compound  space group  system  theory  remark  result
cubic Laves phase NbCr2  -  uniaxially strained by +1.6% along [001]  hybrid DFT (HSE06)  -  DOS within ~0.2 eV of EF 0.578 states/eV per atom; energy relative to the unstrained structure 0.936 meV atom⁻¹; tension-positive uniaxial stress 1.526 GPa
tetragonal TaRh2Al3  P4mm  -  DFT-PBEsol  doubtful: the average over energy may be far from the value at the Fermi level itself, and can even change the other way  DOS within ~0.2 eV of EF 0.510 states/eV per atom
TaNbMo3  I4mm  -  hybrid DFT (HSE06)  -  DOS within ~0.2 eV of EF 0.436 states/eV per atom
tetragonal HfNbCu2Si4  P4mm  lattice fixed to that of TiNbCu2Si4  DFT-PBEsol  -  DOS within ~0.2 eV of EF 0.194 states/eV per atom
epsilon-Ag3Sn  -  -  DFT-PBEsol  -  DOS within ~0.2 eV of EF 0.258 states/eV per atom
rhombohedral ZrTe2  R-3m  uniaxially strained by +2.4% along [11-20]  DFT (LDA)  -  DOS within ~0.2 eV of EF 0.285 states/eV per atom; mean magnitude of the group velocity on the Fermi surface 4.485 10⁵ m/s
orthorhombic CuP  Cmcm  lattice fixed to that of RuP  DFT (LDA)  -  DOS within ~0.2 eV of EF 0.399 states/eV per atom
monoclinic PdTeSe4  C2/m  -  TASK  -  DOS within ~0.2 eV of EF 0.204 states/eV per atom
tetragonal LaCoNiAs2  I-4m2  uniaxially strained by -2% along [001]  PBEsol+SOC  -  DOS within ~0.2 eV of EF 0.850 states/eV per atom; largest atomic spin magnetic moment 0.410 μB; maximum magnitude of the site-projected orbital moment 0.055 μB
NbZr3C4  Pmmm  on the lattice of NbTi3C4  rev-vdW-DF2  -  DOS within ~0.2 eV of EF 0.232 states/eV per atom
trigonal Ti2C  P-3m1  -  r2SCAN+SOC  -  DOS within ~0.2 eV of EF 0.702 states/eV per atom
tetragonal Ba4LiZn  P4/mmm  -  optPBE-vdW  -  DOS within ~0.2 eV of EF 1.203 states/eV per atom
trigonal HfMo2C3  P-3m1  -  LAK  -  DOS within ~0.2 eV of EF 0.516 states/eV per atom
Zr2NbIr  Ama2  -  hybrid DFT (HSE06)  -  DOS within ~0.2 eV of EF 0.771 states/eV per atom
tetragonal BaLa2Zn3  P4/mmm  -  r2SCAN+SOC  -  DOS within ~0.2 eV of EF 0.789 states/eV per atom
trigonal LaScNi2Al2  P-3m1  -  HISS+SOC  -  DOS within ~0.2 eV of EF 0.601 states/eV per atom
cubic PdPtIn2  Fm-3m  -  HSE12s  -  DOS within ~0.2 eV of EF 0.263 states/eV per atom; mean magnitude of the group velocity on the Fermi surface 13.30 10⁵ m/s
rhombohedral Ta2PtGa3  R-3m  -  HISS  -  DOS within ~0.2 eV of EF 0.262 states/eV per atom
tetragonal LaY2Cd  P4/mmm  lattice fixed to that of LaY2In  WC  -  DOS within ~0.2 eV of EF 1.455 states/eV per atom; mean magnitude of the group velocity on the Fermi surface 2.419 10⁵ m/s
monoclinic Nb5W  C2/m  -  DFT (r2SCAN)  -  DOS within ~0.2 eV of EF 1.166 states/eV per atom
InSn  P4/mmm  +2% uniaxial strain along [100]  DFT-PBEsol  -  DOS within ~0.2 eV of EF 0.517 states/eV per atom; mean magnitude of the group velocity on the Fermi surface 11.43 10⁵ m/s
orthorhombic W2Nb  Cmcm  -1.2% isotropic strain within the (100) plane  hybrid DFT (HSE06)  -  DOS within ~0.2 eV of EF 0.342 states/eV per atom; energy relative to the unstrained structure 7.627 meV atom⁻¹; average in-plane stress (σxx + σyy)/2 (tensile > 0) -6.662 GPa
tetragonal BaLuTe2  P4/mmm  -  LAK  -  DOS within ~0.2 eV of EF 0.568 states/eV per atom; mean magnitude of the group velocity on the Fermi surface 5.481 10⁵ m/s
cubic NbIr3  Pm-3m  uniaxially strained by +3% along [111]  WC  -  DOS within ~0.2 eV of EF 0.417 states/eV per atom; mean magnitude of the group velocity on the Fermi surface 5.897 10⁵ m/s; energy relative to the unstrained structure 24.19 meV atom⁻¹; tension-positive uniaxial stress 17.18 GPa
tetragonal SrLiZn  P4/nmm  lattice fixed to that of SrMgZn  DFT (r2SCAN)  -  DOS within ~0.2 eV of EF 0.765 states/eV per atom
tetragonal PtNiAgAl3  P4mm  -  r2SCAN-L  -  DOS within ~0.2 eV of EF 0.304 states/eV per atom
orthorhombic Ag3Sb  Pmmn  +2.25% biaxial (010) strain at constant perpendicular cell length  r2SCAN+SOC  -  DOS within ~0.2 eV of EF 0.192 states/eV per atom; energy relative to the unstrained structure 10.24 meV atom⁻¹; average in-plane stress (σxx + σyy)/2 (tensile > 0) 3.515 GPa
cubic MgTiIrZn  F-43m  -  hybrid DFT (HSE06)  -  DOS within ~0.2 eV of EF 0.578 states/eV per atom; mean magnitude of the group velocity on the Fermi surface 4.275 10⁵ m/s; VRH shear modulus G 51.58 GPa; E_VRH 138.6 GPa; second-order elastic constant C11 185.1 GPa; second-order elastic constant C12 129.3 GPa
orthorhombic TiCuB  Cmcm  -2.25% isotropic strain within the (001) plane  N12  -  DOS within ~0.2 eV of EF 0.355 states/eV per atom; energy relative to the unstrained structure 13.98 meV atom⁻¹; average in-plane stress (σxx + σyy)/2 (tensile > 0) -9.321 GPa
orthorhombic Rh2PtCu3  Amm2  shear strain of +4.5% between the [100] and [010] directions  DFT-PBEsol  -  DOS within ~0.2 eV of EF 1.157 states/eV per atom; energy relative to the unstrained structure 8.584 meV atom⁻¹; shear stress 4.842 GPa
cubic Mn8CN  Fm-3m  -  TPSS  -  DOS within ~0.2 eV of EF 0.866 states/eV per atom; near-EF spin polarization -13.44 %; largest atomic spin magnetic moment 3.738 μB
tetragonal Au2Ag3  I4/mmm  at 3 gigapascals  HSEsol  -  DOS within ~0.2 eV of EF 0.222 states/eV per atom